Na3Bi (P-3c1) by r²SCAN+rVV10 shifted to the HSE06 gap → refractive index n (λ → ∞) 3.27, ε∞ 10.7, 589 nm refractive index 4.11, Δn(λ → ∞) 0.176, birefringence at 589 nm 0.734, direct absorption edge (α = 1 μm⁻¹) 0.41 eV
C17H18N2OS (P-1, no. 2) by r²SCAN+rVV10 → energy offset between the first and second valence bands 0.13 eV
MgPbAt4 (C2/m, no. 12) by r²SCAN+rVV10 → convex hull distance ΔE_hull 18 meV/atom, mass per unit volume 7.17 g/cc, DFT+SOC formation energy -0.599 eV/atom
ordered Hf0.25Ti0.75Sb0.5As0.5 (P3m1, no. 156) by r2SCAN → avg. Im ε_inter for λ from 800 to 2500 nm 33
K3TbCl6 (P21/c) by r²SCAN+rVV10 → energy offset between the first and second valence bands 0.00 eV
CoAlPaO6 (P312) by r²SCAN+U → number of electrons in occupied 3d states per Co atom 6.9, mean energy of the filled cobalt 3d states measured from the valence band edge -3.55 eV, number of electrons in occupied 3p states per Al atom 0.6, mean energy of the filled aluminum 3p states measured from the valence band edge -3.85 eV, number of electrons in occupied 6d states per Pa atom 1.5, mean energy of the filled protactinium 6d states measured from the valence band edge -3.52 eV
MgIrPtB (Amm2) by r2SCAN → partial DOS of Ir 5d states at EF per eV and Ir atom 0.20, partial DOS of Pt 5d states at EF per eV and Pt atom 0.19, partial DOS of B 2p states at EF per eV and B atom 0.16
intermetallic La2Cu4AgSn3 (P-4m2, no. 115) by r2SCAN → number of electrons in occupied 5d states per La atom 2.2, mean energy of the filled lanthanum 5d states measured from the Fermi level -2.27 eV, number of electrons in occupied 4f states per La atom 0.2, mean energy of the filled lanthanum 4f states measured from the Fermi level -1.68 eV, number of electrons in occupied 3d states per Cu atom 9.7, mean energy of the filled copper 3d states measured from the Fermi level -3.18 eV
intermetallic Ti2NbNi2Zn2 (R-3m, no. 166) by r2SCAN → interband contribution to ε2 at 0.5 eV 87, interband contribution to ε2 at 0.75 eV 68, interband contribution to ε2 at 1 eV 38, interband contribution to ε2 at 1.25 eV 34, interband contribution to ε2 at 1.5 eV 28, interband contribution to ε2 at 2 eV 20
intermetallic Mn3Ni3Sn2 (R3m, no. 160) by r2SCAN → partial DOS of Mn 3d states at EF per eV and Mn atom 0.42, partial DOS of Ni 3d states at EF per eV and Ni atom 0.46, partial DOS of Sn 5s states at EF per eV and Sn atom 0.034, partial DOS of Sn 5p states at EF per eV and Sn atom 0.29
intermetallic Sc4AgAu2Ga (R-3m, no. 166) by r2SCAN → calculated energy gap 0.00 eV
Ag2ZnGeTe4 (I-42m, no. 121) by r²SCAN+rVV10 → nearest-neighbour bond length d(Ge–Te) 2.63 Å, nearest-neighbour bond length d(Zn–Te) 2.67 Å, nearest-neighbour bond length d(Ag–Te) 2.74 Å
Ba2ZrWO6 (I4/mmm) by r²SCAN+U → 11 component of the elastic stiffness tensor in Voigt notation 313 GPa, 12 component of the elastic stiffness tensor in Voigt notation 123 GPa, 13 component of the elastic stiffness tensor in Voigt notation 90.5 GPa, 33 component of the elastic stiffness tensor in Voigt notation 322 GPa, 44 component of the elastic stiffness tensor in Voigt notation 23.8 GPa, 66 component of the elastic stiffness tensor in Voigt notation 126 GPa
Tl3Bi2SbTe6 (C2/m, no. 12) by r²SCAN+SOC → VB spin splitting 0.00 meV, VB spin-splitting coefficient α 0.00 eV Å, conduction-band spin splitting 0.00 meV, spin-splitting coefficient α for conduction electrons 0.00 eV Å
Sn2(SO4)3 (R-3, no. 148) by HSE06 → calculated energy gap 4.65 eV
DyNbO4 (I41/a) by r2SCAN → O quadrupolar coupling constant CQ (absolute value) 0.956 MHz, highest NQR transition frequency for O 0.285 MHz
Ca3NiSn4 (Pmmn) by r2SCAN → Fermi-level density of states g(EF) in the presence of SOC 0.52 per eV per atom
ordered Ni3Sb0.8As0.2 (P4/mmm, no. 123) by r2SCAN → number of electrons in occupied 3d states per Ni atom 8.9, mean energy of the filled nickel 3d states measured from the Fermi level -2.06 eV, number of electrons in occupied 5s states per Sb atom 1.6, mean energy of the filled antimony 5s states measured from the Fermi level -11.12 eV, number of electrons in occupied 5p states per Sb atom 3.5, mean energy of the filled antimony 5p states measured from the Fermi level -5.50 eV
intermetallic RbAuBi2 (P2/m, no. 10) by HSE06 → calculated energy gap 0.00 eV
Na2CrTi2S6 (C2/m) by r2SCAN → Cr magnetic moment 2.73 μ_B, Ti magnetic moment 0.43 μ_B
intermetallic Ag6GaAl5 (C2/m, no. 12) by r2SCAN → hyperbolic window width 0.00 eV, avg. Im ε_inter for λ from 800 to 2500 nm 41
intermetallic TaRh5Ga4 (P4/mmm, no. 123) by r2SCAN → 11 component of the elastic stiffness tensor in Voigt notation 356 GPa, 12 component of the elastic stiffness tensor in Voigt notation 149 GPa, 13 component of the elastic stiffness tensor in Voigt notation 170 GPa, 33 component of the elastic stiffness tensor in Voigt notation 329 GPa, 44 component of the elastic stiffness tensor in Voigt notation 104 GPa, 66 component of the elastic stiffness tensor in Voigt notation 83.2 GPa
SbBr11 (P-1, no. 2) by r²SCAN+rVV10 → average Bader volume of Sb 15.2 Å3, average Bader volume of Br 34.5 Å3
calcium bismuth sulfide (CaBi2S4) (Cmcm, no. 63) by r²SCAN+rVV10 shifted to the HSE06 gap → RI at 589 nm (along a) 4.22, refractive index n along [010] at λ = 589 nm 3.86, RI at 589 nm (along c) 3.64